DFT results

Crystal	Symmetry	Case	Theory	Remark	Result
WSi2	I4/mmm	(101) face, outermost Si atom of a relaxed 17.8 Å thick C11b slab, (1×1) surface unit cell, cleaved between layers 0.98 Å apart, silicon-terminated top and bottom	DFT (r2SCAN)	-	outward relaxation relative to the bulk-terminated position -0.12 Å; lateral atomic relaxation from the bulk-truncated position 0.10 Å; Bader charge -0.13 e; nearest-neighbor Si-Si distance 2.523 Å
Ta	Im-3m	step along [1-11] on the (110) surface, unreconstructed, one layer high, from the vicinal (6 5 -1) surface with terraces 14.7 Å wide, mean over the Ta atoms with 10 neighbours within 3.41 Å	DFT-PBEsol	-	displacement Δz from the ideal bulk site along the outward normal of the vicinal surface -0.09 Å; mean bond strain with respect to the bulk crystal -1.2 %; occupied d-band center relative to the Fermi level -1.55 eV
RuAl	Pm-3m	step edge parallel to [001] between (110) terraces, single-height step on vicinal (210) with 6.3 Å wide terraces, no reconstruction, PBEsol lowest-energy edge at midpoint chemical potentials, minimum coordination number 8 at Al, 0.5 extra Al atoms per repeat unit with respect to the bulk and terraces, at the Al site with coordination number 11 within 3.09 Å	DFT-PBEsol	-	displacement Δz from the ideal bulk site along the outward normal of the vicinal surface -0.02 Å; mean bond strain with respect to the bulk crystal -0.4 %
Rh	Fm-3m	step edge parallel to [011] between (100) terraces, unreconstructed monatomic step, vicinal (3 -1 1) surface, terrace width 4.0 Å, Rh atom with coordination number 7 (cutoff 3.20 Å)	DFT-PBEsol	-	displacement Δz from the ideal bulk site along the outward normal of the vicinal surface -0.14 Å; mean bond strain with respect to the bulk crystal -2.2 %; occupied d-band center relative to the Fermi level -2.36 eV
TiN	Fm-3m	(100) face, bulk cleaved between layers separated by 2.12 Å, 16.9 Å slab with Ti and N in each outermost layer, after relaxation in the 1×1 cell, Ti lying 2.18 Å inward of the outermost atom	DFT (r2SCAN)	-	outward relaxation relative to the bulk-terminated position -0.02 Å; lateral atomic relaxation from the bulk-truncated position 0.00 Å; Bader charge 1.76 e; closest Ti-N contact 2.115 Å
TiSi2	Fddd	(001) face, C54 structure, axes b < a < c, 17.0 Å slab, relaxed in the 1×1 cell, cut between atomic planes 2.13 Å apart, with Ti and Si outermost on both sides, for the outermost Ti atom	DFT (r2SCAN)	-	outward relaxation relative to the bulk-terminated position -0.01 Å; lateral atomic relaxation from the bulk-truncated position 0.00 Å; Bader charge 1.20 e; closest Ti-Si contact 2.553 Å
Ru	P63/mmc	(10-11) face, slab thickness 16.4 Å, 1×1 surface unit cell, geometry optimized, interplanar distance at the cut 1.71 Å, uppermost Ru atom	DFT (r2SCAN)	-	outward relaxation relative to the bulk-terminated position -0.10 Å; lateral atomic relaxation from the bulk-truncated position 0.01 Å; Bader charge -0.05 e; nearest-neighbor Ru-Ru distance 2.521 Å
Ir	Fm-3m	(311) face, slab thickness 16.2 Å, relaxed 1×1 surface cell, interlayer spacing at the cut 1.16 Å, Ir at a depth of 2.17 Å from the outermost atom	DFT (r2SCAN)	-	outward relaxation relative to the bulk-terminated position -0.04 Å; lateral atomic relaxation from the bulk-truncated position 0.03 Å; Bader charge 0.03 e; nearest-neighbor Ir-Ir distance 2.606 Å
Al3Sc	-	close-packed ledge of type A, with a fourfold microfacet, on (111)-oriented surfaces, L12 structure, unreconstructed, one layer high, from the vicinal (112) surface with terraces 6.7 Å wide, second lowest-energy edge termination in PBEsol at midway chemical potentials, whose least coordinated atom is Al with 7 neighbours, with 0.33 fewer Sc atoms per period than the crystal and its terraces would have, for the Al atom with 9 neighbours within 3.46 Å	DFT-PBEsol	-	displacement Δz from the ideal bulk site along the outward normal of the vicinal surface 0.14 Å; mean bond strain with respect to the bulk crystal 0.9 %
Cu	Fm-3m	(211) face, slab thickness 15.3 Å, relaxed 1×1 surface cell, interlayer spacing at the cut 0.73 Å, Cu at a depth of 2.08 Å from the outermost atom	DFT (r2SCAN)	-	outward relaxation relative to the bulk-terminated position -0.03 Å; lateral atomic relaxation from the bulk-truncated position 0.03 Å; Bader charge 0.02 e; nearest-neighbor Cu-Cu distance 2.435 Å
MgO	Fm-3m	(311) face, slab thickness 16.4 Å, 1×1 cell, relaxed, interplanar spacing at the cleavage plane 0.63 Å, terminations O and Mg, Mg side, Mg site at depth 1.28 Å from the outermost atom	DFT (r2SCAN)	may depend on the slab's thickness	outward relaxation relative to the bulk-terminated position -0.01 Å; lateral atomic relaxation from the bulk-truncated position 0.00 Å; Bader charge 1.65 e; closest Mg-O contact 2.066 Å; site-resolved magnetic moment 0.00 μB
CoSi2	Fm-3m	(311) face, fluorite-type structure, 16.0 Å slab, relaxed in the 1×1 cell, cut between atomic planes 0.40 Å apart, with Co outermost on one side and Si on the other, on the side cut with Co outermost, for the Co atom 2.01 Å below the outermost atom	DFT (r2SCAN)	may be of another magnetic state; r2SCAN probably overstates the clean faces' magnetism	outward relaxation relative to the bulk-terminated position -2.38 Å; lateral atomic relaxation from the bulk-truncated position 1.14 Å; Bader charge -0.36 e; closest Co-Si contact 2.363 Å
C	Fd-3m	(110) face, slab thickness 18.9 Å, relaxed 1×1 surface cell, interlayer spacing at the cut 1.26 Å, C at a depth of 1.05 Å from the outermost atom	DFT (r2SCAN)	-	outward relaxation relative to the bulk-terminated position 0.03 Å; lateral atomic relaxation from the bulk-truncated position 0.03 Å; Bader charge 0.05 e; nearest-neighbor C-C distance 1.474 Å
NiSi	Pnma	(010) face, MnP-type structure, axes b < a < c, 16.7 Å slab, relaxed in the 1×1 cell, cut between atomic planes 1.67 Å apart, with Ni and Si outermost on both sides, for the Ni atom 0.08 Å below the outermost atom	DFT (r2SCAN)	-	outward relaxation relative to the bulk-terminated position -0.13 Å; lateral atomic relaxation from the bulk-truncated position 0.01 Å; Bader charge -0.47 e; closest Ni-Si contact 2.222 Å
NiAl	Pm-3m	step along [011] on the Al-ended (100) surface, unreconstructed, one layer high, from the vicinal (3 -1 1) surface with terraces 6.1 Å wide, second lowest-energy edge termination in PBEsol at midway chemical potentials, whose least coordinated atom is Al with 6 neighbours, stoichiometric, for the Al atom with 13 neighbours within 2.98 Å	DFT-PBEsol	-	displacement Δz from the ideal bulk site along the outward normal of the vicinal surface -0.03 Å; mean bond strain with respect to the bulk crystal -0.4 %
MoSi2	-	step edge parallel to [1-11] between (110) terraces, C11b structure, unreconstructed, one layer high, from the vicinal (4 3 -1) surface with terraces 13.7 Å wide, third lowest-energy edge termination in PBEsol at midway chemical potentials, whose least coordinated atom is Mo with 5 neighbours, with 1 fewer Si atom per period than the crystal and its terraces would have, mean over the Mo atoms with 8 neighbours within 3.13 Å	DFT-PBEsol	-	displacement Δz from the ideal bulk site along the outward normal of the vicinal surface -0.08 Å; mean bond strain with respect to the bulk crystal -0.8 %; occupied d-band center relative to the Fermi level -2.33 eV